Computed values

ordered Cd$_{0.75}$Hg$_{0.25}$S$_{0.75}$Te$_{0.25}$ (No. 7) by Stillinger-Weber (force field) → transverse wave speed c$_T$ in a polycrystalline solid 2.282 km s⁻¹, Debye temperature from elastic wave velocities 252.3 K
Rb$_2$SCl$_6$ (No. 225) by PBEsol → bulk elastic modulus 14 GPa
Sb$_2$Se$_2$Te (No. 160), uniaxially strained by -2% along [0001] by rSCAN → computed band gap E$_g$ 0.43 eV
MgCdCu4O6 (Pmm2) by PBEsol → G$_H$ 39.88 GPa, Young's modulus (Voigt–Reuss–Hill average) 104.5 GPa, max. Γ phonon freq. (computed cell) 565.9 1/cm, mixing enthalpy with respect to Pmmn MgCu$_2$O$_3$ and Pmmn CdCu$_2$O$_3$ 7.062 meV/atom, Poisson's ratio ν$_H$ in the Hill approximation 0.310, v$_L$ (polycrystal) 4.803 km s⁻¹